## R-3m Bi2Se3(0001) on C2/m As2Te3(001)
r2SCAN+rVV10 results
work of separation: 0.276 J/m²
shortest distance across: 3.26 Å
interface dipole: 0.00290 eV

## I41/amd TiO2(112) on F-43m GaAs(110)
r2SCAN+rVV10 results
work of separation: 0.479 J/m²
shortest distance across: 1.86 Å
interface dipole: 0.147 eV

## CdSe(110) [F4̄3m]/MgB₇(011) [Imma] interface
r2SCAN+rVV10 results
work of separation: 1.39 J/m²
shortest distance across: 2.13 Å
interface dipole: -0.929 eV

## InSe(0001) [P6₃/mmc]/Ba₃Nb₂O₈(0001) [R3̄m] interface
r2SCAN+rVV10 results
work of separation: 0.229 J/m²
shortest distance across: 3.42 Å
interface dipole: 0.450 eV